Computed values

Si vacancy near the interface of SiO2 on 4H-SiC(11-20), 5.3 Å into the 4H-SiC from interface 2, at a site bonded to 4 C by HSE06 (remark: one site in one model; the defect moves or rebonds away from this site; this method missed its lab check; includes rebonding) => vertical +2-to-+1 level measured from the valence band maximum of 4H-SiC 1.64 eV, lattice relaxation energy following the vertical +2 → +1 transition 0.38 eV, vertical +1-to-+2 level measured from the valence band maximum of 4H-SiC 0.88 eV, lattice relaxation energy following the vertical +1 → +2 transition 0.39 eV, mass-weighted displacement ΔQ between charge states +2 and +1 11.5 amu^½ Å